Simulation summary

PBE0-1/3 run on Cd5ZnSSe5 [P3m1], -3% biaxial strain in the (0001) plane finished: calculated E_g^dir = 2.688 eV
r²SCAN run on PbMg2Cl6 [P-31m, No. 162], +3.38% shear strain between [1-100] and [11-20] finished: strong-absorption onset (α = 10 μm⁻¹) = 4.803 eV, reflectance at 589 nm = 10.02 %, optical constant n at 589 nm = 1.927, k at 589 nm = 0.000, optical constant n at 193 nm = 1.707, k at 193 nm = 1.304
r²SCAN run on CsCl-type plutonium monoselenide finished: net magnetic moment μ = 3.00 μ_B/atom
optB88-vdW run on HfZrB [P21/m, No. 11], P21/m order with 54% unlike pairs (remark: doubtful: it includes the strain energy of another functional's geometry) finished: energy relative to the P2/m ordering = 1.792 meV/atom
LDA run on Co3CuO [Pm-3m] finished: net magnetic moment μ = 0.75 μ_B/atom
r²SCAN run on aluminum monoselenide (AlSe), two-dimensional (2D) nanosheet, -2% biaxial strain in its plane finished: lowest zone-center optical phonon frequency (negative if imaginary) = 62.79 cm^-1
GGA-PBEsol run on CdMg3O4 [R-3m, No. 166] finished: average volume per atom = 10.3 Å3/atom
AM05 run on ScNbCoSi2 [C2/m, No. 12] (remark: doubtful: it includes the strain energy of another functional's geometry) finished: formation energy per atom = -0.84 eV per atom